r2SCAN meta-GGA gives ZnAs2 (C2221) a computed least direct gap of 1.59 eV. Experimentally, ZnAs2 (P21/c) has a band gap of 0.92 eV.